formula	space group	system	functional	result
Hf₂TiCoV₄Ge₄	No. 38	under 15 GPa pressure	r²SCAN	maximum first-shell Hf–neighbour separation r_max 2.588 Å; volumetric change -8.093 %
HfVI₆	No. 12	-0.75% equibiaxial strain in (0001)	r²SCAN+D3(BJ)	maximum first-shell Hf–neighbour separation r_max 2.840 Å; relative change in the (0001) interplanar spacing 0.102 %
HfZr₂Co₃Zn₃In₃	No. 44	+1% equibiaxial strain in (001)	r²SCAN	maximum first-shell Hf–neighbour separation r_max 2.742 Å; relative change in the (001) interplanar spacing -1.407 %
hafnium trisulphide	No. 11	uniaxial strain ε = +3% along [010]	HSE06+D3	maximum first-shell Hf–neighbour separation r_max 2.689 Å; mean lateral strain ε_lat -0.694 %
C49 hafnium disilicide	No. 63	+0.5% equibiaxial strain in (010)	r²SCAN	maximum first-shell Hf–neighbour separation r_max 2.949 Å; relative change in the (010) interplanar spacing -0.431 %
Rb₂Cu₂HfS₄	No. 21	-	HSE06	maximum first-shell Hf–neighbour separation r_max 2.379 Å
MgZnHfTiN4	P2/m	-1.2% biaxial strain in the (001) plane	r²SCAN	maximum first-shell Hf–neighbour separation r_max 2.167 Å; relative change in the (001) interplanar spacing 0.545 %